Computed values

With r2SCAN, we obtain for Na on Zn's site next to Si on Zn's site in wurtzite ZnO (P63mc) a lowest energy found at a separation of 4.56 Å relative to the nearest-neighbor pair (charge state +1) of 0.39 eV.
With r2SCAN, we obtain for the N-Ga pair (NO–GaAl) in θ-Al₂O₃ (C2/m) a lowest energy found at a separation of 3.28 Å relative to the nearest-neighbor pair (charge state -1) of 0.31 eV, a lowest energy found at a separation of 3.42 Å relative to the nearest-neighbor pair (charge state -1) of 0.31 eV, a lowest energy found at a separation of 4.1 Å relative to the nearest-neighbor pair (charge state -1) of 0.33 eV, a lowest energy found at a separation of 4.21 Å relative to the nearest-neighbor pair (charge state -1) of 0.32 eV, a lowest energy found at a separation of 4.23 Å relative to the nearest-neighbor pair (charge state -1) of 0.33 eV and a lowest energy found at a separation of 4.39 Å relative to the nearest-neighbor pair (charge state -1) of 0.32 eV.
Calculations on As on Si's site next to B on Si's site in zinc-blende SiGe (F-43m) (an ordered alloy) with r2SCAN (remark: As_Si–B_Si(0) can rearrange into a lower defect) yield a lowest energy found at a separation of 5.55 Å relative to the nearest-neighbor pair (charge state 0) of 0.10 eV.
With r2SCAN, we obtain for the O-In pair (ON–InGa) in wurtzite GaN a lowest energy found at a separation of 3.23 Å relative to the nearest-neighbor pair (charge state +1) of 0.18 eV, a lowest energy found at a separation of 3.73 Å relative to the nearest-neighbor pair (charge state +1) of 0.16 eV, a lowest energy found at a separation of 3.74 Å relative to the nearest-neighbor pair (charge state +1) of 0.15 eV and a lowest energy found at a separation of 4.54 Å relative to the nearest-neighbor pair (charge state +1) of 0.13 eV.
With r2SCAN, we obtain for Sr on Hf's site next to Zr on Hf's site in monoclinic HfO2 (P21/c) a lowest energy found at a separation of 4.54 Å relative to the nearest-neighbor pair (charge state -2) of 0.02 eV.
Calculations on the N-Cd pair (NP–CdIn) in ZB InP with r2SCAN yield a lowest energy found at a separation of 4.9 Å relative to the nearest-neighbor pair (charge state -1) of 0.13 eV.
Calculations on the N-Ca pair (NO–CaY) in cubic Y₂O₃ (Ia-3) with r2SCAN yield a lowest energy found at a separation of 4.19 Å relative to the nearest-neighbor pair (charge state -2) of -0.35 eV, a lowest energy found at a separation of 4.33 Å relative to the nearest-neighbor pair (charge state -2) of -0.31 eV and a lowest energy found at a separation of 4.72 Å relative to the nearest-neighbor pair (charge state -2) of -0.32 eV.
With r2SCAN, we obtain for the C-C pair (CSi–CSi) in β-Si₃N₄ a lowest energy found at a separation of 3.89 Å relative to the nearest-neighbor pair (charge state 0) of -0.04 eV.
Calculations on Be on Ga's site next to In on Ga's site in zinc-blende GaAs (F-43m) with r2SCAN yield a lowest energy found at a separation of 5.67 Å relative to the nearest-neighbor pair (charge state -1) of 0.02 eV.
Calculations on Al on Zr's site next to a vacancy of O in monoclinic ZrO2 (P21/c) with r2SCAN yield a lowest energy found at a separation of 3.61 Å relative to the nearest-neighbor pair (charge state +1) of 0.98 eV, a lowest energy found at a separation of 3.75 Å relative to the nearest-neighbor pair (charge state +1) of 0.93 eV, a lowest energy found at a separation of 3.96 Å relative to the nearest-neighbor pair (charge state +1) of 0.80 eV, a lowest energy found at a separation of 4.31 Å relative to the nearest-neighbor pair (charge state +1) of 0.76 eV, a lowest energy found at a separation of 4.57 Å relative to the nearest-neighbor pair (charge state +1) of 0.87 eV and a lowest energy found at a separation of 4.81 Å relative to the nearest-neighbor pair (charge state +1) of 0.87 eV.
Calculations on the S-Ca pair (SN–CaAl) in wurtzite AlN (P6₃mc) with r2SCAN yield a lowest energy found at a separation of 3.08 Å relative to the nearest-neighbor pair (charge state 0) of -0.56 eV, a lowest energy found at a separation of 3.64 Å relative to the nearest-neighbor pair (charge state 0) of -0.18 eV and a lowest energy found at a separation of 4.37 Å relative to the nearest-neighbor pair (charge state 0) of 0.07 eV.
With r2SCAN, we obtain for the complex formed by a vanadium dopant on a Si site and a Ga dopant on a Si site in 4H-SiC (P6₃mc) a lowest energy found at a separation of 4.36 Å relative to the nearest-neighbor pair (charge state 0) of 0.27 eV.
Calculations on the Ga-As pair (GaCd–AsTe) in zinc-blende CdTe (F-43m) with r2SCAN yield a lowest energy found at a separation of 5.44 Å relative to the nearest-neighbor pair (charge state 0) of 0.37 eV.
Calculations on the Mg-Mg pair (MgB–MgB) in c-BN with r2SCAN yield a lowest energy found at a separation of 3.61 Å relative to the nearest-neighbor pair (charge state -2) of -0.28 eV.
Calculations on the Cl-Cl pair (ClSe–ClSe) in cubic ZnSe with r2SCAN yield a lowest energy found at a separation of 5.67 Å relative to the nearest-neighbor pair (charge state +2) of -0.10 eV.
Calculations on Ag on Zn's site next to Al on Zn's site in zinc-blende ZnS (F-43m) with r2SCAN yield a lowest energy found at a separation of 5.39 Å relative to the nearest-neighbor pair (charge state 0) of 0.18 eV.
Calculations on the Zn-Ca pair (ZnGa–CaGa) in monoclinic Ga₂O₃ with r2SCAN yield a lowest energy found at a separation of 4.47 Å relative to the nearest-neighbor pair (charge state -2) of -0.05 eV.
With r2SCAN, we obtain for the B-Al pair (BGe–AlGe) in diamond-cubic Ge a lowest energy found at a separation of 4.01 Å relative to the nearest-neighbor pair (charge state -2) of -0.01 eV, a lowest energy found at a separation of 4.71 Å relative to the nearest-neighbor pair (charge state -2) of -0.01 eV and a lowest energy found at a separation of 5.68 Å relative to the nearest-neighbor pair (charge state -2) of -0.06 eV.